Simulation summary

With r2SCAN meta-GGA, we obtain for Rb1 S2 Te1 [P1] a Debye temperature Θ_D from the average sound velocity of 142.8 K.
Calculations on Bi1 In2 Li1 S1 Se1 [Imm2] with PET-OMAD-S (machine-learned potential) yield a Debye temperature Θ_D from the average sound velocity of 158.7 K.